orthorhombic Nb2CuSi2 [Immm, No. 71]
functional: PET-OMAD-S (machine-learned potential)
lowest Γ-point phonon frequency excluding acoustic modes (imaginary reported as negative): 119.8 cm-1

orthorhombic Pt3Ni2Al [Cmmm, No. 65]
functional: PBEsol
lowest Γ-point phonon frequency excluding acoustic modes (imaginary reported as negative): 65.60 cm-1

rhombohedral InSnBr3 [R-3, No. 148]
functional: PBEsol
lowest Γ-point phonon frequency excluding acoustic modes (imaginary reported as negative): 23.07 cm-1

monoclinic PtSe2Br2 [C2/m, No. 12]
functional: rVV10
lowest Γ-point phonon frequency excluding acoustic modes (imaginary reported as negative): 57.79 cm-1

rhombohedral MgSc2Se [R-3m, No. 166]
functional: PBEsol
lowest Γ-point phonon frequency excluding acoustic modes (imaginary reported as negative): 146.0 cm-1

orthorhombic Sc3Hf4Zr4 [Immm, No. 71]
functional: PBEsol
lowest Γ-point phonon frequency excluding acoustic modes (imaginary reported as negative): 29.42 cm-1

monoclinic Co2Pt2Ni3 [C2/m, No. 12]
functional: PBEsol
lowest Γ-point phonon frequency excluding acoustic modes (imaginary reported as negative): 107.3 cm-1

orthorhombic Ti3Rh [Cmcm, No. 63]
functional: PET-OMAD-S (machine-learned potential)
lowest Γ-point phonon frequency excluding acoustic modes (imaginary reported as negative): 105.9 cm-1